- Ca$_{5}$P$_{8}$ (C2/m, #12): r2SCAN with HSE06 band edges p-type doping limit above the VBM -0.12 eV, n-type Fermi-level limit below the conduction band edge -0.23 eV
- Sc$_{2}$Zr$_{2}$O$_{7}$ (110) (C2/m, #12), O-terminated, with O and Sc beneath, from the bulk band edges: DFT-r2SCAN ionization potential (IP) 7.8 eV